Simulation summary

| formula | space group | case | theory | remark | result |
|---|---|---|---|---|---|
| TaNb₂MoC₄ | P1 | P1 ordering | PET-MAD-S 1.6 (machine-learned potential) | - | mean atomic volume 11.1 Å³/atom |
| MgZrIn | P4/nmm | - | PET-MAD-S 1.6 (machine-learned potential) | without LO-TO splitting | highest optical phonon frequency at Γ 227 cm^-1 |
| Zn2MoO4 | C2/c | +2.4% uniaxial strain along [010] | r²SCAN | - | cell length a 7.846 angstrom; unit cell dimension b 11.19 angstrom; c-axis length 4.766 angstrom; crystal density 5.116 g/cc; nearest-neighbor distance averaged over all atoms 1.862 angstrom; minimum first-shell distance around Mo 1.774 angstrom |
| IrNi3Ag6Al2 | P3m1 | - | HSE | - | DOS near E_F (about ±0.4 eV) 0.346 states/eV per atom |
| FeCoPd₄Ni₅ | Cm | - | GGA-PBEsol | - | DOS near E_F (about ±0.4 eV) 1.129 states/eV per atom; near-E_F spin polarization -56.91 %; largest local spin magnetic moment μ_spin 2.928 Bohr magnetons |
| ZrIrCo₄ | F-43m | uniaxial strain ∥ [001]: +1.5%, transverse dimensions constant | HSE | - | DOS near E_F (about ±0.2 eV) 0.425 states/eV per atom; near-E_F spin polarization -8.29 %; largest local spin magnetic moment μ_spin 2.171 Bohr magnetons |
| Ti₄NiAg | P4/mmm | +2% biaxial strain parallel to (110) | GGA-PBEsol | - | mean atomic volume 15.6 Å³/atom |
| YbFe₂Ge₂ | I4/mmm | spin polarisation off | GGA-PBEsol | - | DOS near E_F (about ±0.4 eV) 3.226 states/eV per atom; energy relative to the ferromagnetically initialized state 48.29 meV per Fe atom |
| half-Heusler LiInGe | F-43m | - | optB88-vdW | - | polycrystalline Poisson's ratio ν (Hill average) 0.199; longitudinal sound velocity v_l (polycrystalline) 4.054 km s⁻¹; S-wave velocity of the polycrystalline material 2.485 km s⁻¹; Debye temperature from elastic constants 290.2 K |
| BaRh2Sn | P63/mmc | -2% biaxial strain in the (10-10) plane | GGA-PBEsol | - | mean atomic volume 23.9 Å³/atom |
| TiMo₃Se₂Te₆ | P3m1 | at the lattice parameters of ZrMo₃Se₂Te₆ | HSE | - | calculated energy band gap 0.00 eV |
| Ag4IrNiAl6 | P4mm | - | SevenNet-l3i5 (machine-learned potential) | - | minimum optical phonon frequency ω_min at the Γ point (imaginary modes negative) 17.17 cm^-1 |
| Sr₂PtH₄ | I4/mmm | - | SCAN+rVV10 | - | ΔH_f -0.73 eV/atom |
| K3AlF6 | Fm-3m | started as Immm | SOGGA | - | energy relative to the Fm-3m phase -0.02 meV per atom |
| Cr5NiTe8 | P2/m | - | MS-PBEl | - | total magnetic moment per atom 1.10 μB/atom |
| RbIBr2 | R-3m | -1.2% uniaxial strain along [0001] | GGA-PBEsol | - | electron band mass 0.86 mₑ |
| Cs₂TaBr₄I₂ | I4/mmm | - | SevenNet-l3i5 (machine-learned potential) | - | Hill shear modulus 3.22 GPa; E_VRH 8.53 GPa; second-order elastic constant C11 12.85 GPa; second-order elastic constant C12 5.78 GPa; second-order elastic constant C13 6.51 GPa; second-order elastic constant C33 10.47 GPa |
| Co2NiIr2Al5 | P-1 | - | GGA-PBEsol | - | DOS near E_F (about ±0.4 eV) 0.430 states/eV per atom |
| Hf₄CoCu₃ | Pmm2 | - | r²SCAN | - | crystal density 12.13 g/cc; nearest-neighbor distance averaged over all atoms 2.618 angstrom; cell length a 3.219 angstrom; unit cell dimension b 4.124 angstrom; c-axis length 9.932 angstrom; mean bond length between the Hf site and its 7 nearest neighbours 2.720 angstrom |
| FePtO₃ | Cmmm | - | r²SCAN | - | DOS near E_F (about ±0.2 eV) 0.328 states/eV per atom; near-E_F spin polarization -49.22 %; largest local spin magnetic moment μ_spin 3.752 Bohr magnetons |
| TaSn2PtS8 | P2/m | - | r2SCAN+rVV10 | - | cell length a 6.201 angstrom; unit cell dimension b 3.586 angstrom; c-axis length 11.59 angstrom; crystal density 5.604 g/cc; nearest-neighbor distance averaged over all atoms 2.494 angstrom; β angle of the conventional unit cell 90.06 deg |
| MgCd₂Zn₂O₅ | I-4m2 | +1.6% biaxial strain parallel to (001) | HSE | - | calculated energy band gap 1.96 eV |
| CrMoS4Cl | P4/nmm | - | rVV10 | without LO-TO splitting | highest optical phonon frequency at Γ 472 cm^-1 |
| La₃Ru₂NiSn₃ | P-62m | - | GGA-PBEsol | doubtful: the cell is unstable against strain in DFT | bulk modulus 102 GPa |